Calculated properties

galena (PbS) (space group Fm-3m), Er on Pb's site
functional: r²SCAN+rVV10
net atomic charge of Er from Bader analysis, defect charge state +1: 1.96 e

tetragonal perovskite BaTiO3, Er_{Ti} defect
functional: r²SCAN
remark: the perfect host is probably unstable at 0 K
net atomic charge of Er from Bader analysis, defect charge state +1: 2.14 e
net atomic charge of Er from Bader analysis, defect charge state -1: 2.13 e